DFT results

formula; system; functional; shortest Fe-Fe distance within the cluster [Å]; shortest distance to a surface O atom [Å]; net Bader charge on the cluster [e]; net Hirshfeld spin moment on the cluster [μB]; adhesion energy against the free cluster frozen in this shape (positive if bound) [eV]
a 5-atom Fe cluster on bare wurtzite ZnO(10-10); lowest heaped or upright form; r²SCAN+rVV10; 2.27; 1.98; 1.33; 15.2; 6.07